## orthorhombic Ti2NbGe6 [C222]
PET-OMAD-S (machine-learned potential) results
isotropic shear modulus μ (Hill approximation): 89.01 GPa
modulus of elasticity (Hill average): 216.4 GPa
Poisson's ratio from the Hill-averaged bulk and shear moduli: 0.216
polycrystalline longitudinal elastic wave velocity v_l: 5.769 km s⁻¹
v_t (polycrystal): 3.473 km s⁻¹
Debye characteristic temperature from elastic data: 457.5 K

## monoclinic Sn3S4Se2 [C2/m]
DFT-LDA results
isotropic shear modulus μ (Hill approximation): 23.75 GPa
modulus of elasticity (Hill average): 59.37 GPa
Poisson's ratio from the Hill-averaged bulk and shear moduli: 0.250

## tetragonal Ta2NiPd11Al2 [I4/mmm]
PET-OMat-S (machine-learned potential) results
isotropic shear modulus μ (Hill approximation): 79.78 GPa
modulus of elasticity (Hill average): 207.8 GPa
maximum zone-centre vibrational frequency of the computational cell: 233.0 cm^-1
mixing enthalpy with respect to P4/mmm TaPd6Al and P4/mmm TaNi6Al: 3.668 meV/atom
Poisson's ratio from the Hill-averaged bulk and shear moduli: 0.302
polycrystalline longitudinal elastic wave velocity v_l: 4.964 km s⁻¹

## TiMn2Ga5 [I4/mmm]
MACE-MPA-0 (machine-learned potential) results
isotropic shear modulus μ (Hill approximation): 57.35 GPa
modulus of elasticity (Hill average): 146.0 GPa
elastic stiffness constant C11: 175.1 GPa
elastic stiffness constant C12: 80.92 GPa
elastic stiffness constant C13: 77.74 GPa
elastic stiffness constant C33: 145.6 GPa

## tetragonal Ti4WCo3 [P4/mmm]
MACE-MPA-0 (machine-learned potential) results
isotropic shear modulus μ (Hill approximation): 50.14 GPa
modulus of elasticity (Hill average): 137.2 GPa
elastic stiffness constant C11: 243.2 GPa
elastic stiffness constant C12: 157.0 GPa
elastic stiffness constant C13: 128.8 GPa
elastic stiffness constant C33: 245.6 GPa

## monoclinic ZrV6Fe2 [C2/m]
SevenNet-l3i5 (machine-learned potential) results
isotropic shear modulus μ (Hill approximation): 29.29 GPa
modulus of elasticity (Hill average): 82.45 GPa
maximum zone-centre vibrational frequency of the computational cell: 267.3 cm^-1
Poisson's ratio from the Hill-averaged bulk and shear moduli: 0.407
polycrystalline longitudinal elastic wave velocity v_l: 5.217 km s⁻¹
v_t (polycrystal): 2.063 km s⁻¹

## orthorhombic MgHf2Ti3Ni6 [Immm]
MACE-MPA-0 (machine-learned potential) results
isotropic shear modulus μ (Hill approximation): 38.74 GPa
modulus of elasticity (Hill average): 105.2 GPa
maximum zone-centre vibrational frequency of the computational cell: 286.8 cm^-1
mixing enthalpy with respect to Immm MgTi5Ni6 and Immm MgHf5Ni6: 2.200 meV/atom
Poisson's ratio from the Hill-averaged bulk and shear moduli: 0.358
polycrystalline longitudinal elastic wave velocity v_l: 4.607 km s⁻¹

## LaYSc2O6 [Pmn21]
DFT (PBEsol) results
isotropic shear modulus μ (Hill approximation): 83.12 GPa
modulus of elasticity (Hill average): 214.6 GPa
Poisson's ratio from the Hill-averaged bulk and shear moduli: 0.291
polycrystalline longitudinal elastic wave velocity v_l: 7.184 km s⁻¹
v_t (polycrystal): 3.901 km s⁻¹

## Sc3In3TiSe8 [R-3m]
PET-OMat-S (machine-learned potential) results
isotropic shear modulus μ (Hill approximation): 22.61 GPa
modulus of elasticity (Hill average): 55.93 GPa
elastic stiffness constant C11: 74.28 GPa
elastic stiffness constant C12: 19.59 GPa
elastic stiffness constant C13: 19.25 GPa
elastic stiffness constant C33: 56.33 GPa

## Au4Ag4Sn [I4/mmm]
PET-OMat-S (machine-learned potential) results
isotropic shear modulus μ (Hill approximation): 14.88 GPa
modulus of elasticity (Hill average): 42.45 GPa
elastic stiffness constant C11: 112.2 GPa
elastic stiffness constant C12: 80.90 GPa
elastic stiffness constant C13: 94.06 GPa
elastic stiffness constant C33: 106.7 GPa

## monoclinic ordered Hg0.75Cd0.25Se0.25S0.25Te0.5 [Pm]
PET-OMat-S (machine-learned potential) results
isotropic shear modulus μ (Hill approximation): 13.16 GPa
modulus of elasticity (Hill average): 35.44 GPa
maximum zone-centre vibrational frequency of the computational cell: 230.3 cm^-1
mixing enthalpy with respect to R3m Hg3CdSe2Te2 and R3m Hg3CdS2Te2: -0.542 meV/atom
Poisson's ratio from the Hill-averaged bulk and shear moduli: 0.347
polycrystalline longitudinal elastic wave velocity v_l: 2.857 km s⁻¹

## orthorhombic Pt4NiGa [Cmmm]
PET-OMat-S (machine-learned potential) results
isotropic shear modulus μ (Hill approximation): 62.53 GPa
modulus of elasticity (Hill average): 170.9 GPa
Poisson's ratio from the Hill-averaged bulk and shear moduli: 0.367
polycrystalline longitudinal elastic wave velocity v_l: 4.149 km s⁻¹
v_t (polycrystal): 1.903 km s⁻¹
Debye characteristic temperature from elastic data: 261.4 K

## monoclinic MnZnF4 [P21/c]
DFT (PBEsol) results
remark: not the ground state
isotropic shear modulus μ (Hill approximation): 31.20 GPa
modulus of elasticity (Hill average): 85.04 GPa
maximum spin magnetic moment on a single atom: 4.144 μ_B
Poisson's ratio from the Hill-averaged bulk and shear moduli: 0.363
polycrystalline longitudinal elastic wave velocity v_l: 5.717 km s⁻¹
v_t (polycrystal): 2.654 km s⁻¹

## CaMg3O12 [C2]
MACE-MPA-0+D3(BJ) (machine-learned potential) results
isotropic shear modulus μ (Hill approximation): 40.18 GPa
modulus of elasticity (Hill average): 106.7 GPa
maximum zone-centre vibrational frequency of the computational cell: 897.5 cm^-1
mixing enthalpy with respect to Aea2 CaO3 and Aea2 MgO3: 6.735 meV/atom
Poisson's ratio from the Hill-averaged bulk and shear moduli: 0.328
polycrystalline longitudinal elastic wave velocity v_l: 7.167 km s⁻¹

## orthorhombic ordered Ba1.5Sr2.5CaZn [Imm2]
PET-OMat-S (machine-learned potential) results
isotropic shear modulus μ (Hill approximation): 8.13 GPa
modulus of elasticity (Hill average): 20.24 GPa
maximum zone-centre vibrational frequency of the computational cell: 124.3 cm^-1
mixing enthalpy with respect to P4/mmm Ba4CaZn and P4/mmm Sr4CaZn: 0.409 meV/atom
Poisson's ratio from the Hill-averaged bulk and shear moduli: 0.245
polycrystalline longitudinal elastic wave velocity v_l: 2.754 km s⁻¹

## rhombohedral NaYTl2Cl6 [R-3]
PET-OMat-S (machine-learned potential) results
isotropic shear modulus μ (Hill approximation): 5.54 GPa
modulus of elasticity (Hill average): 14.86 GPa
elastic stiffness constant C11: 25.59 GPa
elastic stiffness constant C12: 14.31 GPa
elastic stiffness constant C13: 10.25 GPa
elastic stiffness constant C33: 20.80 GPa

## monoclinic ordered InP0.625As0.375 [Cm]
DFT (PBEsol) results
isotropic shear modulus μ (Hill approximation): 30.07 GPa
modulus of elasticity (Hill average): 77.73 GPa
Poisson's ratio from the Hill-averaged bulk and shear moduli: 0.293
empirically estimated Vickers hardness: 4.540 GPa

## tetragonal Co5Cu2Al7 [P4/mmm]
SevenNet-l3i5 (machine-learned potential) results
isotropic shear modulus μ (Hill approximation): 58.58 GPa
modulus of elasticity (Hill average): 156.7 GPa
elastic stiffness constant C11: 220.9 GPa
elastic stiffness constant C12: 143.0 GPa
elastic stiffness constant C13: 140.9 GPa
elastic stiffness constant C33: 174.4 GPa

## tetragonal ordered La2Hf0.5Zr0.5RuAs2O2 [I-42m]
MACE-MPA-0 (machine-learned potential) results
isotropic shear modulus μ (Hill approximation): 41.02 GPa
modulus of elasticity (Hill average): 108.2 GPa
maximum zone-centre vibrational frequency of the computational cell: 501.4 cm^-1
mixing enthalpy with respect to P-4m2 La2ZrRuAs2O2 and P-4m2 La2HfRuAs2O2: -0.350 meV/atom
Poisson's ratio from the Hill-averaged bulk and shear moduli: 0.319
polycrystalline longitudinal elastic wave velocity v_l: 4.518 km s⁻¹

## monoclinic ordered Ga0.5Al0.5P0.25Sb0.25As0.5 [Pm]
GFN1-xTB (tight binding) results
isotropic shear modulus μ (Hill approximation): 28.25 GPa
modulus of elasticity (Hill average): 73.92 GPa
maximum zone-centre vibrational frequency of the computational cell: 392.6 cm^-1
Poisson's ratio from the Hill-averaged bulk and shear moduli: 0.308
empirically estimated Vickers hardness: 4.266 GPa
polycrystalline longitudinal elastic wave velocity v_l: 4.821 km s⁻¹

## monoclinic Mg3Lu4Co2 [P2/m]
PET-OMat-S (machine-learned potential) results
isotropic shear modulus μ (Hill approximation): 25.16 GPa
modulus of elasticity (Hill average): 64.26 GPa
maximum zone-centre vibrational frequency of the computational cell: 238.4 cm^-1
Poisson's ratio from the Hill-averaged bulk and shear moduli: 0.277
polycrystalline longitudinal elastic wave velocity v_l: 3.351 km s⁻¹
v_t (polycrystal): 1.862 km s⁻¹

## tetragonal ordered Ni4PdAl2.5Ga0.5 [I4/mmm]
PET-OMat-S (machine-learned potential) results
isotropic shear modulus μ (Hill approximation): 70.07 GPa
modulus of elasticity (Hill average): 184.3 GPa
maximum zone-centre vibrational frequency of the computational cell: 419.7 cm^-1
mixing enthalpy with respect to P4/mmm Ni4PdAl3 and P4/mmm Ni4PdGa3: -5.226 meV/atom
Poisson's ratio from the Hill-averaged bulk and shear moduli: 0.315
polycrystalline longitudinal elastic wave velocity v_l: 5.886 km s⁻¹

## orthorhombic InBiTe [Pnma]
MACE-MPA-0+D3(BJ) (machine-learned potential) results
remark: doubtful: it relaxed to a cell whose proportions differ from the given one's by over 8%
isotropic shear modulus μ (Hill approximation): 12.37 GPa
modulus of elasticity (Hill average): 31.55 GPa
Poisson's ratio from the Hill-averaged bulk and shear moduli: 0.275

## orthorhombic MgZr3 [Pmmn]
EAM (force field) results
isotropic shear modulus μ (Hill approximation): 35.10 GPa
modulus of elasticity (Hill average): 95.19 GPa
Poisson's ratio from the Hill-averaged bulk and shear moduli: 0.356
polycrystalline longitudinal elastic wave velocity v_l: 5.338 km s⁻¹
v_t (polycrystal): 2.526 km s⁻¹
Debye characteristic temperature from elastic data: 299.8 K